Q: What does DD-r2SCANH give for Mg2ZnO3 (P2/m)?
A: The calculated energy gap is 5.8 eV.

Q: What does r2SCANh give for Zr substituting for Hf (Zr_Hf) in BaPbHf2O6 (Amm2, orthorhombic) (1 in 6)?
A: The calculated widest band gap in the vicinity of the Fermi level is 5.012 eV and the calculated occupied-unoccupied gap is 5.012 eV.

Task: estimate the r2SCAN+D3(BJ) result for a sheet of ZrSnS4 (Cm, monoclinic) (1 layer).
Answer: cleaving energy 0.3 J m⁻²

Q: What does TM give for Al substituting for Zn (Al_Zn) (site 2 of 2) in Cd2ZnTe3 (P1, triclinic) (1 in 4) (remark: doubtful: it includes the strain energy of another functional's geometry)?
A: The energy of substitution is 1.0 eV.

Task: estimate the LDA result for a neutral H interstitial defect (H_i) in Pd3SbO8 (R-3m, rhombohedral) (24-atom cell, from the pure elements) (remark: doubtful: it includes the strain energy of another functional's geometry).
Answer: E_form -1.1 eV

Task: estimate the PET-OMat-S (machine-learned potential) result for a (110)-oriented TaNi4Al5 surface (P4/mmm, tetragonal) (8.0 Å film).
Answer: surface energy σ 1.7 J m⁻²

Task: estimate the SevenNet-l3i5 (machine-learned potential) result for ScFe2GeC (Cmcm, orthorhombic).
Answer: G_Hill 47.57 GPa, Hill-averaged Young's modulus 127.5 GPa, maximum zone-centre vibrational frequency of the computational cell 996.8 cm^-1, Poisson's ratio (Voigt–Reuss–Hill average) 0.340, polycrystalline longitudinal sound velocity 5.617 km/s and transverse wave speed c_T in a polycrystalline solid 2.765 km/s

Task: estimate the LDA result for Al substituting for Zn (Al_Zn) (site 2 of 5) in TiAg3Zn12 (P4/mmm, tetragonal) (4.17% Al).
Answer: electronic DOS in a window of about ±0.4 eV centered on the Fermi energy 0.320 states/eV per atom

Task: estimate the PET-OMat-S (machine-learned potential) result for a (110)-oriented MnFe2PtNi2 surface (P4mm, tetragonal) (7.4 Å film) (remark: not the ground state).
Answer: surface energy σ 2.0 J m⁻²

Task: estimate the r2SCAN result for Si substituting for Mn (Si_Mn) in Cu2Sb-type manganese aluminum germanide (P4/nmm, tetragonal) (1 in 8).
Answer: electronic DOS in a window of about ±0.4 eV centered on the Fermi energy 0.305 states/eV per atom, spin polarization P close to the Fermi level 23.44 %, total magnetization of the cell 17.96 μ_B and largest local magnetic moment (spin contribution) 3.048 μ_B

Q: What does HSE06 give for Sr substituting for Ta in L12 TaRh3 (Pm-3m) (1 in 8) (remark: doubtful)?
A: The energy of substitution is 3.5 eV.

Task: estimate the HSE06 result for a (010)-oriented Ca6IrAg5 surface (Cmmm, orthorhombic) (7.6 Å film).
Answer: calculated energy gap 0.0 eV

Task: estimate the HSE06 result for a (001)-oriented ScPd4As2 surface (P42/mnm, tetragonal) (6.0 Å film).
Answer: E_vac − E_F 4.4 eV

Q: What does PBEsol give for a (110)-oriented La2AgP2O surface (C2/m, monoclinic) (4.0 Å film)?
A: The ionization potential (IP) is 2.8 eV.

Q: What does PBEsol give for a (100)-oriented CuClI surface (P-1, triclinic) (16.2 Å film)?
A: The surface energy σ is 0.2 J m⁻².

Q: What does MACE-MPA-0 (machine-learned potential) give for Hf3Ru4Al (Pmmm, orthorhombic)?
A: The bulk modulus K is 212 GPa.